Calculated properties

With HSE06-D3(BJ)//r2SCAN+rVV10, we obtain for the reaction Hf* + F* + CH3OH(g) → Hf(OCH3)* + HF(g) at a top Hf atom (originally bonded to 6 F) on amorphous HfF4 (1.39 nm^2 surface supercell) (remark: not checked against measurements; one site of one small amorphous model) a reaction energy of the ligand's uptake of -0.03 eV.
Calculations on the reaction Al(hfac)2* + F* + Hhfac(g) → Al(hfac)3* + HF(g) at a top Al atom (originally bonded to 2 O and 2 F) on F-covered amorphous Al2O3 (7.2 F atoms/nm²) (1.11 nm^2 surface supercell) with RPBE//r2SCAN+rVV10 (remark: not checked against measurements; a state may be metastable; crowded by its periodic images; one patch of a glass that a learned potential made; the surface is metastable, as it has a lower form) yield a reaction energy of the ligand's uptake of 2.04 eV.
With rev-vdW-DF2//r2SCAN+rVV10, we obtain for the reaction ZnCl2* + NH3(g) → ZnCl2(NH3)* at a top Zn atom (originally bonded to 3 O) on unmodified (10-10) surface of B4-type (wurtzite) ZnO (1.34 nm^2 surface supercell) (remark: not checked against measurements; a state may be metastable) a reaction energy of the ligand's uptake of -1.16 eV.
With ωB97M-V//r2SCAN+rVV10, we obtain for the reaction Al(CH3)* + F* + CH4(g) → Al(CH3)2* + HF(g) at a top Al atom (originally bonded to 5 F) on amorphous AlF3 (1.39 nm² cell) (remark: not checked against measurements; a state may be metastable; one site of one small amorphous model) a reaction energy of the ligand's uptake of 2.97 eV.
Calculations on the reaction Mo* + CO(g) → Mo(CO)* at the added Mo atom (originally bonded to 4 Mo) on Mo(110) with an adatom (1.75 nm² cell) with RPBE//r2SCAN+rVV10 (remark: not checked against measurements) yield a reaction energy of the ligand's uptake of -1.62 eV.
Calculations on the reaction Zr(CO)* + CO(g) → Zr(CO)2* at a top Zr atom (originally bonded to 6 F) on β-ZrF4 (100) surface (1.54 nm^2 surface supercell) with HSE06-D3(BJ)//r2SCAN+rVV10 (remark: not checked against measurements) yield a reaction energy of the ligand's uptake of -0.24 eV.
Calculations on the reaction Zr(hfac)2* + F* + Hhfac(g) → Zr(hfac)3* + HF(g) at a top Zr atom (originally bonded to already come out onto the surface, 6.4 Å from its site, and has 6 F) on surface-fluorinated monoclinic ZrO2(-111) (F coverage: 18.0 atoms/nm²) (1.33 nm² cell of a rebuilt version of the surface) with RPBE//r2SCAN+rVV10 (remark: not checked against measurements; crowded by its periodic images; the surface has many rebuilt forms, and lower ones may exist; the surface is metastable, as it has a lower form) yield a reaction energy of the ligand's uptake of 1.09 eV.
With HSE06-D3(BJ)//r2SCAN+rVV10, we obtain for the reaction Hf(CH3)2* + F* + Al(CH3)3(g) → Hf(CH3)3* + AlF(CH3)2(g) at a top Hf atom (originally bonded to 6 F) on amorphous HfOF2 (1.39 nm^2 surface supercell) (remark: not checked against measurements; one site of one small amorphous model) a reaction energy of the ligand's uptake of 0.34 eV.
Calculations on the reaction Zn* + F* + Hacac(g) → Zn(acac)* + HF(g) at a top Zn atom (originally bonded to 5 F) on ZnF2(110) (1.65 nm^2 surface supercell) with HSE06-D3(BJ)//r2SCAN+rVV10 (remark: not checked against measurements) yield a reaction energy of the ligand's uptake of -0.43 eV.
With ωB97M-V//r2SCAN+rVV10, we obtain for the reaction Zn(NMe2)* + Cl* + HNMe2(g) → Zn(NMe2)2* + HCl(g) at a top Zn atom (originally bonded to 4 Cl) on (100) facet of δ-ZnCl2 (1.82 nm^2 surface supercell) (remark: not checked against measurements) a reaction energy of the ligand's uptake of 0.80 eV.
With HSE06-D3(BJ)//r2SCAN+rVV10, we obtain for the reaction In(CH3)* + F* + CH4(g) → In(CH3)2* + HF(g) at a top In atom (originally bonded to 3 O and 3 F) on fluorinated bixbyite In2O3(111), F areal density 3.4 × 10¹⁴ cm⁻² (1.78 nm^2 surface supercell) (remark: not checked against measurements; a state may be metastable) a reaction energy of the ligand's uptake of 2.92 eV.
Calculations on the reaction In* + F* + Zn(C2H5)2(g) → In(C2H5)* + ZnF(C2H5)(g) at a top In atom (originally bonded to 6 F) on InF3(01-12) (1.17 nm^2 surface supercell) with r2SCAN+rVV10 (remark: not checked against measurements; a state may be metastable) yield a reaction energy of the ligand's uptake of 0.21 eV.